Compound, Space group, Case, Method, Remark, Result
Rb2AgScCl6, Fm-3m, -, HSE06, -, calculated VBM–CBM gap 4.82 eV
PrNiO3, Pnma, -, r2SCAN+U, -, ΔEf -2.42 eV atom⁻¹
ScCrF5, C2/m, -, PBEsol, -, maximum on-site magnetic moment 2.92 μ_B; μ0M 0.00 T; energy change from FM to the most stable non-FM ordering -1 meV per magnetic atom
Y4Mg2Se3S5, R3m, -, r2SCAN, -, mean atomic volume 26.0 Å^3/atom
CaZr(BO3)2, R-3c, -, r2SCAN, -, crystallographic density Dx 3.61 g/cc; E_coh 6.88 eV atom⁻¹
Ba4ZrSnO8, Cmmm, -, HSE06, -, calculated minimum direct band gap 5.05 eV
orthorhombic YCoO3, -, -, HSE06, -, calculated VBM–CBM gap 3.17 eV
MnCrSe2Br, Pnma, -, r2SCAN, -, magnetic moment 1.60 μ_B/atom
K2NiPdF6, P4/mmm, -, r2SCAN+U, -, maximum on-site magnetic moment 1.70 μ_B; μ0M 0.00 T
VSiO4, I41md, -, r2SCAN+U, the magnetic order is undecided, maximum on-site magnetic moment 0.81 μ_B; μ0M 0.22 T; energy change from FM to the most stable non-FM ordering 0.0 meV per magnetic atom
Si16Sb8As30Te9, P-3, non-spin-polarized, r2SCAN+rVV10, -, crystallographic density Dx 4.77 g/cc; E_coh 3.46 eV atom⁻¹
Mg4CdPb, Amm2, -, r2SCAN, -, magnetic moment 0.00 μ_B/atom